First-principles data

compound & space group & system & functional & remark & result \\
\hline
Ru & P63/mmc & solute Cu on the (0001) surface, unreconstructed, with the B step (close-packed, with a triangular microfacet), on the vicinal (01-19) surface with terraces 10.5 Å wide on average, between A and B steps in turn, one Cu per 8.1 Å of step, relative to Cu in place of a top-layer Ru atom in the terrace's middle & r2SCAN+rVV10 on rescaled PBEsol geometries & not checked against measurements & site energy of the solute embedded in the step edge in place of one ruthenium atom -0.17 eV; E$_{site}$ (solute replacing top-layer Ru at the step foot) 0.65 eV; relative energy of the step-bound adatom configuration (additional Ru atom taken at the bulk energy per atom) 0.03 eV; energy of the terrace adatom site, with the extra Ru atom at its bulk chemical potential 0.65 eV \\
amorphous InGaZnO4 of low density (5.53 g/cm³) & - & O atom (bonded to 1 In and 2 Zn at 1.96 to 2.06 Å), defect-free, quenched sample 6 & r2SCAN meta-GGA & such values missed their lab check; a learned potential made the glass & ¹⁷O QCC (C_Q) 4.25 MHz; asymmetry parameter of the nuclear quadrupole interaction 0.05 \\
2×1-reconstructed Si(001) with unrebonded SB steps, otherwise H-terminated & - & reaction SiCl4(g) → SiCl3* + Cl* (dissociative adsorption) at two neighbouring atoms of a step's edge (bare Si and bare Si), 4.73 nm² surface cell & transition-state theory on RPBE//r2SCAN+rVV10 & r2SCAN+rVV10 missed its lab check on barriers; a spin crossing wasn't calculated & log10 r (r in s⁻¹ per free site), from the gas phase at 1 Torr and 400 °C -9.0; log10 r (r in s⁻¹ per free site), from the gas phase at 1 Torr and 600 °C -6.4; log10 r (r in s⁻¹ per free site), from the gas phase at 1 Torr and 800 °C -4.8; log10 r (r in s⁻¹ per free site), from the gas phase at 1 Torr and 1000 °C -3.6 \\
α-quartz SiO2 & P3221 & C on O's site next to interstitial H, charge 0, spin 1/2, about C1 symmetry & r2SCAN on HSE06 geometries & - & spin population summed over all C atoms 0.78 electrons; spin population summed over all H atoms 0.06 electrons; spin population summed over all O atoms 0.12 electrons; spin population summed over all Si atoms 0.03 electrons \\
hafnium oxide HfO$_{2}$ & Pca2$_{1}$ & Ag$_\text{i}$ center, ground-state configuration along the migration path & r2SCAN meta-GGA & a rival form or path lies close; the supercell may bias an open shell's anisotropy; not checked against measurements & P$_{min}$ (q = 0), lowest principal value of the elastic dipole tensor P$_{ij}$ (P > 0 for expansion) 17.1 eV; intermediate eigenvalue of the elastic dipole tensor in charge state 0 (positive for lattice expansion) 24.8 eV; largest principal value of the elastic dipole tensor in charge state 0 (positive for lattice expansion) 32.6 eV \\
reaction Mo((CH3)3CN)2(N(CH3)2)2* + O* → Mo(CH3C(CH2)(CH3)N)((CH3)3CN)(N(CH3)2)2* + OH* on Mo(111) & - & - & optB88-vdW//rev-vdW-DF2 & the same calculation in rev-vdW-DF2 missed its lab check & E$_{a}$ relative to separately adsorbed reactants 0.87 eV \\